PBEsol+DMFT run on AgV₄Te₈ (I-4m2, no. 119), neutral Te vacancy (4-fold site), cell size N_atoms = 26 finished: largest paramagnetic-state d-shell local moment at long times = 1.837 μB, instantaneous d-shell moment (maximum over sites) = 2.486 μB
r2SCAN run on MnP-type RhSb, (001) surface plane, 15.8 Å thick finished: D(E) averaged from about 0.2 eV below to about 0.2 eV above E_F = 0.388 states/eV per atom
HSE06 run on La5CoAu2 (Pbam), (010) surface, 6.2 Å film finished: D(E) averaged from about 0.2 eV below to about 0.2 eV above E_F = 0.775 states/eV per atom
GFN1-xTB (tight binding) run on In₈PCAs₆ (Amm2, no. 38), pair in the middle configuration finished: pair interaction energy E_int (negative values indicate attraction) = 0.009 eV
HSE06 run on Cu₃CoSc₄ (P4/mmm, no. 123), (110) surface plane, 4.5 Å thick (remark: doubtful: it includes the strain energy of another functional's geometry) finished: E_surf = 1.44 J/m^2
TM run on Ga₂Ru (Fddd, no. 70) (remark: doubtful: the cell isn't fully relaxed) finished: atomic volume = 13.9 Å³ per atom
HSE06 run on BaNiCu2 (R3m), (11-20) surface, 4.2 Å film finished: calculated bandgap energy = 0.00 eV
LDA run on Ag2ZnAsS4 (I-4), Si substituting for As, 1 in 4 (remark: doubtful: the cells may differ in a second way, such as a distortion that only some of them made, so their differences needn't come from the stated change) finished: D(E) averaged from about 0.4 eV below to about 0.4 eV above E_F = 0.184 states/eV per atom
r²SCAN+rVV10 run on ScLiK₂Cl₆ (I4/m, no. 87), Ba replacing K, on 1 of 10 sublattice sites finished: energy of substitution = -0.65 eV
r2SCAN run on ZnAgNiLa₂ (P2₁/m, no. 11), (001) surface plane, 20.7 Å thick finished: mean nearest-neighbour (NN) spacing = 2.666 angstrom, slab thickness d between the centres of the outermost atoms = 18.91 angstrom, separation of the closest pair of atoms = 2.400 angstrom
PBEsol run on HgGd (Pm-3m, no. 221), (110) surface plane, 7.8 Å thick finished: net magnetic moment μ = 3.68 μB/atom
r2SCAN run on RuCuO4, (010) film, about 9 Å thick ({100} on the underlying tetragonal axes) finished: work function Φ = 6.49 eV
r²SCAN+SOC run on Ta4B3Sn (P63/mmc), neutral Ta vacancy (3-fold site), 48-atom cell finished: D(E) averaged from about 0.4 eV below to about 0.4 eV above E_F = 0.237 states/eV per atom
mBEEF run on HfBaAsPO₈ (Cm, no. 8) (remark: doubtful) finished: directionally averaged hole effective mass (harmonic mean) = 4.363 mₑ
r2SCAN run on BiCa₂Sb (R3m, no. 160), (11-20) surface plane, 9.8 Å thick finished: ionization potential = 3.91 eV
vdW-DF-C09 run on Y₃CBi (P4/mbm, no. 127), (101) surface plane, 7.9 Å thick (remark: doubtful: it includes the strain energy of another functional's geometry) finished: E_surf = 1.49 J/m^2